DFT results

| crystal | method | remark | result |
|---|---|---|---|
| gas-phase reaction Ru(CH3)Cp(CO)2 → Ru(CH3)Cp(CO) + CO | ωB97M(2)//PBE0-D3(BJ) | the same calculation in ωB97M-V missed its lab check | enthalpy change for the reaction at 298 K 212.6 kJ mol⁻¹ |
| the gas-phase ligand exchange Ta(CH3)3Cl2 + AlH3 → TaH(CH3)2Cl2 + AlH2(CH3) | PW6B95-D3(BJ)//ωB97X-D3(BJ) | not checked against measurements | molar reaction enthalpy ΔrH at T = 298 K -7.6 kJ mol⁻¹ |